DFT results

monoclinic NbO2 [#14], F on the O site, site 4e at 0.4 0.2 0.61, in the growth that favours it most by r2SCAN with HSE06 band edges (remark: further charges may be stable) → formation energy with the Fermi level at midgap 0.00 eV
cubic TaYBa2O6, W on the Ta site, in the growth that favours it most by r2SCAN with HSE06 band edges (remark: further charges may be stable; The perfect crystal gains by a distortion that a defect or a carrier set off in another calculation, so it is probably unstable at 0 K, and these numbers are for the undistorted form) → formation energy with the Fermi level at midgap -1.17 eV
tetragonal CuBiOSe [#129], F on the O site, in the growth that favours it most by r2SCAN with HSE06 band edges → formation energy with the Fermi level at midgap 0.75 eV
K2NiF4-type SnBa2O4, Cl on the O site, site 4e at 0 0 0.16, in the growth that favours it most by r2SCAN with HSE06 band edges (remark: further charges may be stable) → formation energy with the Fermi level at midgap 0.99 eV
cubic antiperovskite K3OI, K self-interstitial, in the growth that favours it most by r2SCAN+rVV10 with HSE06 band edges → formation energy with the Fermi level at midgap 0.86 eV
monoclinic NbCuO3 [#12], Ti on the Nb site, site 4h at 0 0.2 0.5, in the growth that favours it most by r2SCAN with HSE06 band edges (remark: further charges may be stable) → formation energy with the Fermi level at midgap 0.00 eV
orthorhombic Sn2MgO5 [#63], Sn antisite on the Mg site, in the growth that favours it most by r2SCAN with HSE06 band edges (remark: further charges may be stable) → formation energy with the Fermi level at midgap -1.72 eV
double perovskite NbTmBa2O6, W on the Nb site, in the growth that favours it most by r2SCAN with HSE06 band edges (remark: further charges may be stable) → formation energy with the Fermi level at midgap -1.36 eV
orthorhombic Zn2MgO3 [#44], Zn self-interstitial, in the growth that favours it most by r2SCAN with HSE06 band edges (remark: further charges may be stable) → formation energy with the Fermi level at midgap 1.22 eV
monoclinic Hf3O3N2 [#8], O vacancy, site 2a at 0.91 0 0.82, in the growth that favours it most by r2SCAN with HSE06 band edges → formation energy with the Fermi level at midgap 1.82 eV
L-SbOF [Pnma], Sn on Sb's site, in the growth that favours it most by r2SCAN+rVV10 with HSE06 band edges → formation energy with the Fermi level at midgap 0.80 eV
monoclinic Bi2TeO6 [#14], Gd on the Bi site, in equilibrium with the phases into which the crystal would decompose by r2SCAN with HSE06 band edges → formation energy with the Fermi level at midgap 0.95 eV
HfO2 [Pca21], N on O's site, site 4a at 0.13 0.43 0.36, in the growth that favours it most by r2SCAN with HSE06 band edges (remark: further charges may be stable) → formation energy with the Fermi level at midgap 1.50 eV
cubic In2Ge2O7 [#227], In self-interstitial, in the growth that favours it most by r2SCAN with HSE06 band edges (remark: further charges may be stable) → formation energy with the Fermi level at midgap 1.51 eV
orthorhombic AlHg2CuTe4 [#31], Gd on the Hg site, in the growth that favours it most by r2SCAN+rVV10 with HSE06 band edges → formation energy with the Fermi level at midgap 1.50 eV
orthorhombic PrBO3 [#62], B self-interstitial, in the growth that favours it most by r2SCAN with HSE06 band edges (remark: further charges may be stable) → formation energy with the Fermi level at midgap 2.29 eV
cubic NbAlBa2O6 [#225], Ti on the Nb site, in the growth that favours it most by r2SCAN with HSE06 band edges → formation energy with the Fermi level at midgap 0.23 eV
Bi6Ti3TeO18 [P1], Te on Ti's site, site 1a at 0.36 0.04 0.78, in the growth that favours it most by r2SCAN with HSE06 band edges → formation energy with the Fermi level at midgap -0.11 eV
TbTaO4 [C2/c], interstitial Ta, in the growth that favours it most by r2SCAN with HSE06 band edges (remark: further charges may be stable) → formation energy with the Fermi level at midgap 1.41 eV
monoclinic WO3 [#14], Sn on the W site, in the growth that favours it most by r2SCAN with HSE06 band edges → formation energy with the Fermi level at midgap 3.16 eV
rhombohedral TiBaO3, Co on the Ba site, in the growth that favours it most by r2SCAN with HSE06 band edges → formation energy with the Fermi level at midgap 1.75 eV
Zn2SiO4 phase III, Zn self-interstitial, in the growth that favours it most by r2SCAN with HSE06 band edges (remark: further charges may be stable) → formation energy with the Fermi level at midgap -0.70 eV
ZrGe2O6 [C2/c], Al on Zr's site, in the growth that favours it most by r2SCAN with HSE06 band edges → formation energy with the Fermi level at midgap 0.90 eV
cubic W2HfO8, vanadium on the Hf site, in the growth that favours it most by r2SCAN with HSE06 band edges → formation energy with the Fermi level at midgap 0.90 eV